DFT results

crystal, symmetry, case, method, "S (600 K, doping 1e+18 cm⁻³) [μV/K]", "S (600 K, doping 1e+19 cm⁻³) [μV/K]", "S (600 K, doping 1e+20 cm⁻³) [μV/K]", "S (600 K, doping 1e+21 cm⁻³) [μV/K]"
LaAuO3, Pbcm, electrons, HSE06 + spin-orbit coupling, -743, -545, -347, -159